Formula, Theory, Remark, Result, measured
MnF2(100) on a SrBiO3(010) substrate, r2SCAN+rVV10, -, work of separation 1.44 J/m²; shortest distance across 1.95 Å; interface dipole 0.83 eV, -
In0.25Ga0.75P/Al0.3125Ga0.6875P on GaP(110), HSE06+SOC, -, electron barrier from the first layer into the second 0.057 eV; hole barrier from the first layer into the second 0.355 eV; theoretical first layer's gap 1.799 eV; theoretical second layer's gap 2.211 eV, -
Ge(110) on a cubic CdS(110) substrate, r2SCAN+rVV10 with dielectric-dependent hybrid r2SCAN band edges, -, valence offset (film less substrate) 2.07 eV, the interface of Ge with CdS: valence band offset = 1.75 eV (in size)
P63/mmc Tc(10-10) on P-1 HfZrO4(110) [baddeleyite (110)], r2SCAN+rVV10, this method failed a lab check: work of separation, work of separation 1.94 J/m², -
Hf2Pd on a c-BN(001) substrate, r2SCAN with HSE06 band edges, this method failed its lab check, electron barrier 2.89 eV; hole barrier 2.89 eV, -
SrCN2(11-20) on a MgMoO4(010) substrate, r2SCAN+rVV10, -, work of separation 0.70 J/m²; shortest distance across 2.17 Å; interface dipole -1.08 eV, -
P42/nmc ZrO2(001) on Pnma CaSnO3(010), r2SCAN+rVV10 with HSE06 band edges, -, valence offset (film less substrate) -0.26 eV; conduction offset (film less substrate) 1.22 eV, -
AlSb(110) on a CuGaTe2(110) substrate, DFT-HSE06, this method missed its lab check, conduction offset (film less substrate) 0.42 eV, -
1L-WSe2 with a Hf0.8Sc0.2O1.9 overlayer, DFT-r2SCAN, a learned potential made the glass; this method failed its lab check, insulator density 7.743 g/cm³; insulator's optical permittivity 3.948, -
Rh(111)/RbDyS2(0001) interface, r2SCAN+rVV10 with HSE06 band edges, this method failed a lab check: a barrier's change between two metals on one substrate; 4f levels left out, electron barrier 2.87 eV; hole barrier 0.27 eV, -
GaN with a SiTiO4 overlayer, dielectric-dependent PBE0, a learned potential made the glass, theoretical insulator gap 6.580 eV, -
Pb on Ge(111), r2SCAN with HSE06 band edges, -, electron barrier 0.73 eV; hole barrier -0.08 eV, "Pb on Ge: Schottky barrier for electrons = 0.38 eV (300 K, n-type; average where reported values spread)"